First-principles data

quartz-type GeO$_{2}$, O vacancy, net spin moment: 1 μB for charge +1, 0 μB for charge 0, metastable defect configuration for charge +1 by HISS (remark: one charge is never the lowest (negative U); such values missed their lab check) → vertical emission energy if radiative (electron capture at charge +1) 3.06 eV, vertical photoionization energy (electron release from charge 0) 6.57 eV, vertical emission energy if radiative (hole capture at charge 0) 0.34 eV, vertical photoionization energy (hole release from charge +1) 3.85 eV